First-principles data

Formula & Space group & Case & Functional & Remark & Result \\
\hline
m-ZrO$_{2}$ & - & Ge substitutional on Zr paired with F in an interstitial position ($\mathrm{Ge_{Zr}}$–$\mathrm{F_{i}}$), charge 0, spin 1/2, about C1 symmetry, nucleus: O with 1 O at 2.07 Å and 3 Zr at 2.10 to 2.16 Å, 2.07 Å from the atom with the most spin & PBEsol on HSE06 geometries & a lower, rearranged state exists & isotropic ¹⁷O hyperfine constant A$_{iso}$ -34.2 MHz; axial component of the ¹⁷O hyperfine tensor, (A∥ − A$_{iso}$)/2 -58.0 MHz; C$_{Q}$(¹⁷O) -4.01 MHz; N↑ − N↓ in the atom's Voronoi cell 0.362 electrons \\
alpha-Al$_{2}$O$_{3}$ & - & Ca substitutional on Al paired with a Ge substitutional on Al ($\mathrm{Ca_{Al}}$–$\mathrm{Ge_{Al}}$), charge +1, spin 1/2, about C1 symmetry, nucleus: O with 4 Al at 1.84 to 1.98 Å, 2.8 Å from the atom with the most spin & HSE06 & - & isotropic ¹⁷O hyperfine constant A$_{iso}$ -3.39 MHz; axial component of the ¹⁷O hyperfine tensor, (A∥ − A$_{iso}$)/2 -4.19 MHz; C$_{Q}$(¹⁷O) 2.21 MHz; electric field gradient asymmetry parameter 0.63; N↑ − N↓ in the atom's Voronoi cell 0.022 electrons; s contribution to the site's PAW-sphere spin magnetisation 0.001 electrons \\
α-quartz SiO$_{2}$ & - & Ga substitutional on Si paired with Li in an interstitial position ($\mathrm{Ga_{Si}}$–$\mathrm{Li_{i}}$), charge +1, spin 1/2, about C1 symmetry, nucleus: O with 2 Si at 1.59 to 1.64 Å, 2.54 Å from the atom with the most spin & HSE06 & HSE06, which gave the structure, may spread the hole too far & isotropic ¹⁷O hyperfine constant A$_{iso}$ -2.77 MHz; axial component of the ¹⁷O hyperfine tensor, (A∥ − A$_{iso}$)/2 -11.2 MHz; C$_{Q}$(¹⁷O) -5.06 MHz; electric field gradient asymmetry parameter 0.39; N↑ − N↓ in the atom's Voronoi cell 0.059 electrons; s contribution to the site's PAW-sphere spin magnetisation 0.001 electrons \\
periclase (MgO) & - & Rh substitutional on Mg ($\mathrm{Rh_{Mg}}$), charge +2, spin 1/2, about D4h symmetry, nucleus: O with 6 Mg at 2.09 to 2.13 Å, 3.62 Å from the atom with the most spin, mean of 8 alike & HSE06 & - & isotropic ¹⁷O hyperfine constant A$_{iso}$ -0.55 MHz; axial component of the ¹⁷O hyperfine tensor, (A∥ − A$_{iso}$)/2 -0.58 MHz; C$_{Q}$(¹⁷O) -0.11 MHz; N↑ − N↓ in the atom's Voronoi cell 0.002 electrons; integrated p spin density inside the atomic PAW sphere 0.002 electrons \\
orthorhombic HfO$_{2}$ & Pca2$_{1}$ & Mg substitutional on Hf paired with a Ta substitutional on Hf ($\mathrm{Mg_{Hf}}$–$\mathrm{Ta_{Hf}}$), charge -2, spin 1/2, about C1 symmetry, nucleus: O with 3 Hf at 2.11 to 2.20 Å and 1 Ta at 2.24 Å, 2.24 Å from the atom with the most spin & HSE06 & the electron may be partly the host's own & isotropic ¹⁷O hyperfine constant A$_{iso}$ -0.24 MHz; axial component of the ¹⁷O hyperfine tensor, (A∥ − A$_{iso}$)/2 -3.92 MHz; C$_{Q}$(¹⁷O) -0.85 MHz; electric field gradient asymmetry parameter 0.87; N↑ − N↓ in the atom's Voronoi cell 0.040 electrons; integrated p spin density inside the atomic PAW sphere 0.010 electrons \\
anatase TiO2 & I41/amd & vanadium (V, which isn't a vacancy) on Ti's site, charge -1, spin 1, about C2v symmetry, nucleus: O with 2 Ti at 1.85 to 1.93 Å and 1 V at 2.01 Å, 2.01 Å from the atom with the most spin, mean of 2 alike & HSE06 & - & isotropic ¹⁷O hyperfine constant A$_{iso}$ 1.69 MHz; axial component of the ¹⁷O hyperfine tensor, (A∥ − A$_{iso}$)/2 -0.91 MHz; C$_{Q}$(¹⁷O) -1.01 MHz; electric field gradient asymmetry parameter 0.27; N↑ − N↓ in the atom's Voronoi cell 0.028 electrons; s contribution to the site's PAW-sphere spin magnetisation -0.001 electrons \\
rutile SnO$_{2}$ & - & Au substitutional on Sn ($\mathrm{Au_{Sn}}$), charge -1, spin 1, about D2h symmetry, nucleus: O with 3 Sn at 2.04 to 2.08 Å, 4.7 Å from the atom with the most spin, mean of 2 alike & DD-PBE0 on HSE06 geometries & the ground state is unsure & isotropic ¹⁷O hyperfine constant A$_{iso}$ -7.63 MHz; axial component of the ¹⁷O hyperfine tensor, (A∥ − A$_{iso}$)/2 -1.09 MHz; C$_{Q}$(¹⁷O) 6.47 MHz; N↑ − N↓ in the atom's Voronoi cell 0.013 electrons \\
cubic Y$_{2}$O$_{3}$ & Ia-3 & N substitutional on O paired with a N substitutional on O ($\mathrm{N_{O}}$–$\mathrm{N_{O}}$), charge +1, spin 1/2, about C2 symmetry, nucleus: O with 4 Y at 2.23 to 2.34 Å, 4.63 Å from the atom with the most spin, mean of 4 alike & r2SCAN on HSE06 geometries & in a test radical the isotropic part was over 25% off the all-electron value & isotropic ¹⁷O hyperfine constant A$_{iso}$ -2.89 MHz; axial component of the ¹⁷O hyperfine tensor, (A∥ − A$_{iso}$)/2 -0.86 MHz \\
wurtzite ZnO & P63mc & Li on Zn's site next to S on O's site, charge 0, spin 1/2, about Cs symmetry, nucleus: O with 1 Li at 1.88 Å and 3 Zn at 1.94 to 1.95 Å, 3.17 Å from the atom with the most spin & r2SCAN on HSE06 geometries & this charge is never the stable one; in a test radical the isotropic part was over 25% off the all-electron value & isotropic ¹⁷O hyperfine constant A$_{iso}$ -12.3 MHz; axial component of the ¹⁷O hyperfine tensor, (A∥ − A$_{iso}$)/2 -10.2 MHz \\
tetragonal SrTiO3 & I4/mcm & Al on Ti's site next to F on O's site, charge +1, spin 1/2, on the O site with 4 Sr and 2 Ti at a mean 2.49 Å, about C1 symmetry, nucleus: O with 1 Al at 1.88 Å, 1 Ti at 1.90 Å and 3 Sr at 2.75 to 2.80 Å, 2.71 Å from the atom with the most spin & HSE06 & some of the distortion may be the host's own & isotropic ¹⁷O hyperfine constant A$_{iso}$ -1.39 MHz; axial component of the ¹⁷O hyperfine tensor, (A∥ − A$_{iso}$)/2 -2.67 MHz; C$_{Q}$(¹⁷O) -1.46 MHz; electric field gradient asymmetry parameter 0.33; N↑ − N↓ in the atom's Voronoi cell 0.014 electrons; integrated p spin density inside the atomic PAW sphere 0.013 electrons \\
diamond (C) & - & Mg substitutional paired with an O substitutional ($\mathrm{Mg_{C}}$–$\mathrm{O_{C}}$), charge +1, spin 3/2, about Cs symmetry, nucleus: O with 2 C at 1.42 Å and 1 Mg at 1.72 Å, part of the defect, 2.09 Å from the atom with the most spin & HSE06 & the ground state is unsure & isotropic ¹⁷O hyperfine constant A$_{iso}$ -56.1 MHz; axial component of the ¹⁷O hyperfine tensor, (A∥ − A$_{iso}$)/2 -5.16 MHz; C$_{Q}$(¹⁷O) -12.4 MHz; electric field gradient asymmetry parameter 0.58; N↑ − N↓ in the atom's Voronoi cell 0.101 electrons; s contribution to the site's PAW-sphere spin magnetisation 0.018 electrons \\
A-La$_{2}$O$_{3}$ & - & Hf substitutional on La paired with a N substitutional on O ($\mathrm{Hf_{La}}$–$\mathrm{N_{O}}$), charge +1, spin 1/2, on the O site with 6 La at a mean 2.73 Å, about C1 symmetry, nucleus: O with 1 Hf at 2.12 Å and 3 La at 2.47 to 2.58 Å, 2.63 Å from the atom with the most spin & DD-PBE0 on HSE06 geometries & this charge is never the stable one & isotropic ¹⁷O hyperfine constant A$_{iso}$ -21.6 MHz; axial component of the ¹⁷O hyperfine tensor, (A∥ − A$_{iso}$)/2 -13.0 MHz; C$_{Q}$(¹⁷O) -1.15 MHz; N↑ − N↓ in the atom's Voronoi cell 0.077 electrons \\
zircon-type HfSiO$_{4}$ & - & P substitutional on Si paired with a vacant O site ($\mathrm{P_{Si}}$–$\mathrm{Va_{O}}$), charge 0, spin 1/2, about Cs symmetry, nucleus: O with 1 Si at 1.63 Å and 2 Hf at 2.13 to 2.26 Å, 5.68 Å from the atom with the most spin & DD-PBE0 on HSE06 geometries & this charge is never the stable one & isotropic ¹⁷O hyperfine constant A$_{iso}$ -19.3 MHz; axial component of the ¹⁷O hyperfine tensor, (A∥ − A$_{iso}$)/2 -0.91 MHz; C$_{Q}$(¹⁷O) -3.03 MHz; N↑ − N↓ in the atom's Voronoi cell 0.010 electrons \\
beta-Ga2O3 & C2/m & Li on Ga's site next to Sn on Ga's site, charge +1, spin 1, on the Ga site with 4 O at a mean 1.84 Å and the Ga site with 6 O at a mean 2.00 Å, about Cs symmetry, nucleus: O with 3 Ga at 1.85 to 1.96 Å, 2.51 Å from the atom with the most spin, mean of 2 alike & HSE06 & - & isotropic ¹⁷O hyperfine constant A$_{iso}$ -15.2 MHz; axial component of the ¹⁷O hyperfine tensor, (A∥ − A$_{iso}$)/2 -10.2 MHz; C$_{Q}$(¹⁷O) 3.78 MHz; electric field gradient asymmetry parameter 0.05; N↑ − N↓ in the atom's Voronoi cell 0.114 electrons; s contribution to the site's PAW-sphere spin magnetisation 0.004 electrons \\
HfZrO4 & Pc & Al on Zr's site next to Sc on Hf's site, polar orthorhombic phase, Hf and Zr in alternate (001) planes, charge -1, spin 1/2, about C1 symmetry, nucleus: O with 2 Zr at 2.01 to 2.26 Å and 1 Hf at 2.13 Å, 2.63 Å from the atom with the most spin & DD-PBE0 on HSE06 geometries & this charge is never the stable one & isotropic ¹⁷O hyperfine constant A$_{iso}$ -11.4 MHz; axial component of the ¹⁷O hyperfine tensor, (A∥ − A$_{iso}$)/2 -11.1 MHz; C$_{Q}$(¹⁷O) 1.69 MHz; N↑ − N↓ in the atom's Voronoi cell 0.063 electrons \\
InGaZnO4 & P2/m & W on Ga's site, Ga and Zn ordered in rows, charge +2, spin 1/2, about Cs symmetry, nucleus: O with 1 W at 1.93 Å and 3 In at 2.29 to 2.32 Å, 1.93 Å from the atom with the most spin & HSE06 & sensitive to the k-mesh & isotropic ¹⁷O hyperfine constant A$_{iso}$ -2.00 MHz; axial component of the ¹⁷O hyperfine tensor, (A∥ − A$_{iso}$)/2 -9.36 MHz; C$_{Q}$(¹⁷O) 1.29 MHz; electric field gradient asymmetry parameter 0.25; N↑ − N↓ in the atom's Voronoi cell 0.062 electrons; integrated p spin density inside the atomic PAW sphere 0.027 electrons \\
argutite (GeO$_{2}$) & - & Cu substitutional on Ge ($\mathrm{Cu_{Ge}}$), charge -2, spin 1/2, about C2h symmetry, nucleus: O with 2 Ge at 1.82 to 1.83 Å and 1 Cu at 1.95 Å, 1.95 Å from the atom with the most spin, mean of 2 alike & r2SCAN on HSE06 geometries & in a test radical the isotropic part was over 25% off the all-electron value & isotropic ¹⁷O hyperfine constant A$_{iso}$ -61.5 MHz; axial component of the ¹⁷O hyperfine tensor, (A∥ − A$_{iso}$)/2 -13.6 MHz \\